First-principles data

When CaLa2AuAl3Ge2 in Amm2 is calculated with DFT (PBEsol), the average volume per atom is 22 Å3/atom.

When CdZn4Se4Te in R3m (at 1.5 GPa) is calculated with DFT-LDA, the average volume per atom is 23 Å3/atom.

When ZrAu in P4/nmm is calculated with MS2, the average volume per atom is 20 Å3/atom.

In the lab, SrO (NaCl type, Fm-3m) shows a bulk modulus of 91 GPa (mean cation polyhedral modulus, equals crystal's by symmetry). We ran DFT (PBEsol) on SrO in P63/mmc and found that its compression modulus is 90 GPa.

When Fe3Ge in Pm-3m (-3% uniaxial strain along [111], other dimensions held) is calculated with PBEsol+DMFT, the largest paramagnetic-state d-shell local moment at long times is 1.650 μ_B, the max. d-shell μ_inst is 2.251 μ_B and the QP mass enhancement is 4.387.

When chalcopyrite CdSnP2 in I-42d (+4.5% shear strain between [110] and [001]) is calculated with r2SCAN meta-GGA, the lowest optical phonon frequency at Γ (imaginary shown as negative) is 59.49 cm^-1.

When CuGeAs2 in I-42d is calculated with r2SCAN meta-GGA, the average DOS within approximately ±0.2 eV of the Fermi level is 0.482 states/eV per atom, the G_VRH is 19.72 GPa, the Hill-averaged Young's modulus is 54.48 GPa, the elastic stiffness coefficient c11 is 89.64 GPa, the elastic stiffness coefficient c12 is 75.28 GPa and the elastic stiffness coefficient c13 is 64.37 GPa.

When Rb2H2S in C2/c is calculated with HSE06 hybrid DFT, the computed energy band gap is 4.3 eV.

When ZrCu2Sn in Fm-3m is calculated with PET-MAD-S 1.6 (machine-learned potential), the formation energy from the elements is -0.2 eV per atom.

We ran MACE-MPA-0 (machine-learned potential) on Sc2Al3Ge in R-3m and found that its compression modulus is 95 GPa.

We ran DFT-LDA on Ag3AlGa2O6 in C2/m (-1% uniaxial strain along [001]) and found that its computed minimum vertical band gap is 1.073 eV.

We ran TM on ZnMoN2 in P6_3/mmc (-1.5% biaxial strain in the (10-10) plane) and found that its average volume per atom is 10 Å3/atom.

When LiNi in R-3m (on the lattice of MgNi) is calculated with optB86b-vdW (remark: doubtful: the average over energy may be far from the value at the Fermi level itself, and can even change the other way), the average DOS within approximately ±0.2 eV of the Fermi level is 1.110 states/eV per atom.

We ran DFT (PBEsol) on MgCd2SeSTe in Cm (+3% biaxial strain in the (001) plane, other dimensions held) and found that its lowest optical phonon frequency at Γ (imaginary shown as negative) is 49.13 cm^-1.

When Rb2SeBr4 in I4/mmm is calculated with DFT-LDA, the lowest optical phonon frequency at Γ (imaginary shown as negative) is 22.04 cm^-1.

When TiZrSeTe3 in P3m1 is calculated with rVV10, the G_VRH is 13.43 GPa, the Hill-averaged Young's modulus is 35.61 GPa, the elastic stiffness coefficient c11 is 82.87 GPa, the elastic stiffness coefficient c12 is 30.72 GPa, the elastic stiffness coefficient c13 is 15.92 GPa and the elastic stiffness coefficient c33 is 40.24 GPa.